Computed values

Pd2Ga [Pnma], interstitial H (H_i) / DFT-r2SCAN / interstitial hydrogen binding energy -0.42 eV / excess volume of the cell with one added H atom over the pristine cell 3.5 Å³ / M_tot(host cell + one H atom) − M_tot(host cell) 0.00 μ_B
LaIn3 [Pm-3m], interstitial H (H_i) / DFT-r2SCAN / interstitial hydrogen binding energy -0.41 eV / excess volume of the cell with one added H atom over the pristine cell 5.2 Å³ / M_tot(host cell + one H atom) − M_tot(host cell) 0.00 μ_B
PuIr4B4 [P42/n], interstitial H / DFT-r2SCAN / interstitial hydrogen binding energy -0.70 eV / excess volume of the cell with one added H atom over the pristine cell 2.6 Å³ / M_tot(host cell + one H atom) − M_tot(host cell) 0.01 μ_B
DyGa3 [Pm-3m], interstitial H (H_i) / BEEF-vdW (remark: 4f moments left out) / interstitial hydrogen binding energy -0.76 eV / excess volume of the cell with one added H atom over the pristine cell 5.1 Å³ / M_tot(host cell + one H atom) − M_tot(host cell) 0.00 μ_B
LuMgCu4 [F-43m], interstitial H / DFT-r2SCAN / interstitial hydrogen binding energy -0.14 eV / excess volume of the cell with one added H atom over the pristine cell 3.0 Å³ / M_tot(host cell + one H atom) − M_tot(host cell) 0.00 μ_B
HoPdCu4 [F-43m], interstitial H (H_i) / DFT-r2SCAN (remark: 4f moments left out) / interstitial hydrogen binding energy 0.06 eV / excess volume of the cell with one added H atom over the pristine cell 3.2 Å³ / M_tot(host cell + one H atom) − M_tot(host cell) 0.00 μ_B
ZrTa4B10 [P-6m2], interstitial H (H_i) / DFT-r2SCAN / interstitial hydrogen binding energy -0.63 eV / excess volume of the cell with one added H atom over the pristine cell 1.3 Å³ / M_tot(host cell + one H atom) − M_tot(host cell) 0.00 μ_B
Lu3NiGa [C2/m], interstitial H (H_i) / DFT-r2SCAN / interstitial hydrogen binding energy 1.07 eV / excess volume of the cell with one added H atom over the pristine cell 1.3 Å³ / M_tot(host cell + one H atom) − M_tot(host cell) -0.91 μ_B
Tb2Ni2Cd [P4/mbm], interstitial H (H_i) / DFT-r2SCAN (remark: 4f moments left out) / interstitial hydrogen binding energy 0.50 eV / excess volume of the cell with one added H atom over the pristine cell 2.3 Å³ / M_tot(host cell + one H atom) − M_tot(host cell) 0.00 μ_B
Ni3Ga4 [Ia-3d], interstitial H (H_i) / DFT-r2SCAN / interstitial hydrogen binding energy -0.85 eV / excess volume of the cell with one added H atom over the pristine cell 2.6 Å³ / M_tot(host cell + one H atom) − M_tot(host cell) 0.00 μ_B
TbTh2Al6 [P6/mmm], interstitial H / DFT-r2SCAN (remark: 4f moments left out) / interstitial hydrogen binding energy 0.17 eV / excess volume of the cell with one added H atom over the pristine cell -1.0 Å³ / M_tot(host cell + one H atom) − M_tot(host cell) 0.00 μ_B
MgNi2 [P63/mmc], interstitial H (H_i) / DFT-r2SCAN / interstitial hydrogen binding energy 0.10 eV / excess volume of the cell with one added H atom over the pristine cell 4.0 Å³ / M_tot(host cell + one H atom) − M_tot(host cell) -0.58 μ_B
Tb2ThNi2 [C2/m], interstitial H (H_i) / DFT-r2SCAN (remark: 4f moments left out) / interstitial hydrogen binding energy 0.81 eV / excess volume of the cell with one added H atom over the pristine cell 5.4 Å³ / M_tot(host cell + one H atom) − M_tot(host cell) 0.59 μ_B
YPt3 [P63/mmc], interstitial H (H_i) / DFT-r2SCAN / interstitial hydrogen binding energy 0.36 eV / excess volume of the cell with one added H atom over the pristine cell 3.6 Å³ / M_tot(host cell + one H atom) − M_tot(host cell) 0.00 μ_B
ThNiSn [F-43m], interstitial H / DFT-r2SCAN / interstitial hydrogen binding energy -0.30 eV / excess volume of the cell with one added H atom over the pristine cell 3.1 Å³ / M_tot(host cell + one H atom) − M_tot(host cell) 0.00 μ_B
TaV2B6 [P6/mmm], interstitial H / DFT-r2SCAN / interstitial hydrogen binding energy -2.29 eV / excess volume of the cell with one added H atom over the pristine cell 3.0 Å³ / M_tot(host cell + one H atom) − M_tot(host cell) 1.72 μ_B
HoPt2Si2 [P4/nmm], interstitial H (H_i) / DFT-r2SCAN (remark: 4f moments left out) / interstitial hydrogen binding energy -0.54 eV / excess volume of the cell with one added H atom over the pristine cell 2.1 Å³ / M_tot(host cell + one H atom) − M_tot(host cell) 0.00 μ_B
VW2B4 [P42/mmc], interstitial H (H_i) / DFT-r2SCAN / interstitial hydrogen binding energy -1.60 eV / excess volume of the cell with one added H atom over the pristine cell 2.9 Å³ / M_tot(host cell + one H atom) − M_tot(host cell) 0.00 μ_B
BaPd3 [R-3m], interstitial H (H_i) / DFT-r2SCAN / interstitial hydrogen binding energy 0.52 eV / excess volume of the cell with one added H atom over the pristine cell 5.3 Å³ / M_tot(host cell + one H atom) − M_tot(host cell) -0.55 μ_B
IrPtBe2 [Fm-3m], interstitial H (H_i) / DFT-r2SCAN / interstitial hydrogen binding energy -0.91 eV / excess volume of the cell with one added H atom over the pristine cell 3.3 Å³ / M_tot(host cell + one H atom) − M_tot(host cell) 0.00 μ_B
Ca2YNi2 [R-3], interstitial H (H_i) / DFT-r2SCAN / interstitial hydrogen binding energy 1.01 eV / excess volume of the cell with one added H atom over the pristine cell -7.4 Å³ / M_tot(host cell + one H atom) − M_tot(host cell) 0.69 μ_B
AlBO3 [C2/c], interstitial H / DFT-r2SCAN / interstitial hydrogen binding energy -4.21 eV / excess volume of the cell with one added H atom over the pristine cell 7.7 Å³ / M_tot(host cell + one H atom) − M_tot(host cell) 1 μ_B
HoThAl6 [P-6m2], interstitial H / DFT-r2SCAN (remark: 4f moments left out) / interstitial hydrogen binding energy -0.30 eV / excess volume of the cell with one added H atom over the pristine cell 1.3 Å³ / M_tot(host cell + one H atom) − M_tot(host cell) 0.00 μ_B
V3Ge4Si2 [C222], interstitial H (H_i) / DFT-r2SCAN / interstitial hydrogen binding energy -0.85 eV / excess volume of the cell with one added H atom over the pristine cell 3.6 Å³ / M_tot(host cell + one H atom) − M_tot(host cell) 0.66 μ_B
YRu2SiC [Cmcm], interstitial H / DFT-r2SCAN / interstitial hydrogen binding energy -0.28 eV / excess volume of the cell with one added H atom over the pristine cell 2.2 Å³ / M_tot(host cell + one H atom) − M_tot(host cell) 0.00 μ_B